1. beta-Ga$_2$O$_3$ (010) (clean surface), surface O atom (bonded to 2 Ga, and to Al of the adsorbate; 0.2 Å below the adsorbate-free surface's top heavy atom; one of 2 alike) beside reacted AlMe2(OiPr) (split into C4H10AlO (on Ga and O) and CH3 (on Ga)), 0.73 nm⁻² coverage: r2SCAN+rVV10 (remark: the surface is metastable, as it has a lower form; other products may be lower) shortest O–Ga bond length 1.84 Å, largest bonded O–Ga distance 1.89 Å, O(surface)-Al(adsorbate) bond distance 1.82 Å